Simulation summary

gas-phase EI dissociative ionization Sc(CMe3)Cl₂ + e⁻ → ScCl₂ + Me3C⁺ + 2 e⁻ by CCSD(T)//ωB97X-D3(BJ) (remark: not checked against measurements) -> 0 K thermochemical threshold energy 9.86 eV
polar orthorhombic (Pca21) Hf0.5Zr0.5O2 with Ba on 6.25% of the cation sites and compensating vacancies on 3.12% of the O sites, (001) film at 0% biaxial strain, one quasi-random Hf15Zr15Ba2O62 cell, uniform polarization reversal with oxygen crossing the cation planes, through Pbcm by LDA (remark: not checked against measurements) -> ferroelectric switching barrier 127.5 meV per formula unit, energy offset of the reversed-polarization state from the starting state, without dopant migration -0.2 meV per formula unit, half of the polarisation reversal 2P_s along the c-axis 60.0 μC cm⁻²
gaseous TaOCl, name: chlorooxotantalum by PBE0-D3(BJ)//ωB97X-D3(BJ) (remark: not checked against measurements; a ground state's spin is unsure; lacks the spin-orbit correction; lacks much of the ion's spin-orbit lowering) -> electron affinity (adiabatic) 1.65 eV
transition state of the gas-phase ligand exchange Rh(hfac)(CO)2 + Zn(C2H5)2 → Rh(C2H5)(CO)2 + Zn(C2H5)(hfac), singlet path; hfac: hexafluoroacetylacetonate by ωB97X-D3(BJ) -> breaking Rh–O bond length 2.05 angstrom, Mayer bond order of the scissile rhodium–oxygen bond 0.64, breaking Zn–C bond length 2.04 angstrom, Mayer bond order of the scissile zinc–carbon bond 0.79, length of the forming Rh–C bond 2.58 angstrom, BO_Mayer(Rh–C) of the forming bond 0.21
amorphous ternary oxide containing gallium and zinc in a mole ratio of 1 to 1, Ga atom (bonded to 4 O; 3.36 Å from the defect) at an O vacancy holding one H (charge +1; as H on metal; the missing O was bonded to 2 Ga and 1 Zn; nearest metals Ga at 1.8 Å, Zn at 2.1 Å, Ga at 2.8 Å, Zn at 2.9 Å and Ga at 3.2 Å) by HSE06 on r²SCAN geometries (remark: such values missed their lab check; a learned potential made the glass) -> gallium-71 quadrupolar coupling C_Q -18.6 MHz
GaSb, Bi(Sb) defect, using elemental reference phases for the atomic chemical potentials by HSE06 (remark: an unsure finite-size correction; not checked against measurements) -> midgap formation energy 0.49 eV, lowest-formation-energy charge state at midgap 0.00 e, ΔEf(q = 0) with the Fermi energy at the VBM 0.49 eV
α-cristobalite SiO2(101) with 4.9 single silanols per nm², gain peak (mostly the O-H stretch of hydrogen-bonded OH bonded to Hf) in the infrared difference spectrum (after less before, reacting groups only, field normal to the surface, 20 cm-1 line width) of the step O-HfBr3* + H2O → O-HfBr2(OH)* + HBr (earlier: HfBr4 binds at O-H and loses Br as HBr), 1.6 nm² cell by r²SCAN+rVV10 (remark: not checked against measurements; the product may have lower forms) -> per-cell gain in infrared absorption intensity, given as that of one equally tall line 40 km/mol
bare MgO(100), reaction H2O → OH* + H* (dissociative adsorption), 1.41 nm² cell by r²SCAN+rVV10 (remark: not checked against measurements) -> adsorption energy before reaction (negative if bound) -0.65 eV
wurtzite-phase Al₀.₈₆B₀.₁₄N(0001) layer between two iridium (111) contacts held at the same potential, film 8 cation planes thick, ordered alloy with zigzag chains of the rarer cation, fcc Ir electrodes strained to fit it, ideal sharp interfaces, uniformly polarized single domain, at the interface the polarization points away from by r²SCAN+rVV10 (remark: not checked against measurements) -> N(film)–Ir(electrode) contacts per unit interface area 12.6 per nm², shortest distance from a film nitrogen atom to an electrode iridium atom 2.12 angstrom, average N–Ir contact length (N in the film, Ir in the electrode) 2.22 angstrom, Al(film)–Ir(electrode) contacts per unit interface area 16.1 per nm², shortest distance from a film aluminum atom to an electrode iridium atom 2.71 angstrom, average Al–Ir contact length (Al in the film, Ir in the electrode) 2.88 angstrom
amorphous mixed oxide of indium, gallium and zinc in the atomic proportions 1:4:1, Ga atom (with a share of the trapped electrons; neighbours O at 1.85, 1.87 and 1.97 Å; nearest metal Ga at 2.42 Å; 1.68 Å from the defect) at an O vacancy holding one H (charge -1; as H on metal; the missing O was bonded to 3 Ga; nearest metals Ga at 1.6 Å, Ga at 1.7 Å, Ga at 2.1 Å, Ga at 3.4 Å and Ga at 3.5 Å) by r2SCAN (remark: not checked against measurements; a learned potential made the glass; metals trap two of the electrons, and in HSE06 such forms are almost never as stable as charge +1; without the cell's charged background, about 0.2 eV higher per unit of positive charge; with the core hole its sign may differ) -> Ga 1s BE shift (initial state only) vs. mean Ga BE of the defect-free film -0.31 eV, initial-state contribution to the Ga 1s binding energy shift, referenced to the same atom with no defect present -0.19 eV
GaP, (V(P) + N(P)) complex, charge state 0, total spin 1/2, approximate point group C1 by HSE06 (remark: this charge is never the stable one) -> total spin-up minus spin-down population of the Ga atoms 0.64 electrons, total spin-up minus spin-down population of the N atoms 0.08 electrons, total spin-up minus spin-down population of the P atoms 0.28 electrons
α-Al₂O₃(0001) surface without adsorbates, band of the Hf-Cl stretch of Cl bonded to Hf (mixed with the motion of the slab's own bonds; 2 modes per cell) at the reacting site before the step HfCl3* → HfCl2* + Cl* (earlier: HfCl4 dissociates at its bond to Cl), A_cell = 1.4 nm² by rev-vdW-DF2 (remark: such values missed their lab check in r2SCAN+rVV10; other bonds also changed, which the equation doesn't show; less sure, as it couples to atoms that were held) -> ω_harm (intensity-weighted mean) 372 cm⁻¹